When Ni on La's site in hexagonal La2O3 [P-3m1] (charge 0, spin 3/2, about C3v symmetry, nucleus: La with 7 O at 2.36 to 2.77 Å, 3.93 Å from the atom with the most spin, mean of 6 alike) is calculated with HSE06 (remark: hardly checked against measurements for such a metal; the isotropic part lacks core polarization), the principal ¹³⁹La hyperfine value (smallest in size) is 4.50 MHz, the principal ¹³⁹La hyperfine value (middle in size) is 4.86 MHz and the principal ¹³⁹La hyperfine value (largest in size) is 8.67 MHz.